r2SCAN+rVV10 run on C7H7IN2O3 in P-1, #2 finished: electron mass (at 2° from [101]) = 1.3 m_e, electron mass (at 8° from [10−1]) = 11 m_e, electron mass (at 8° from the normal to the ac plane) = 46 m_e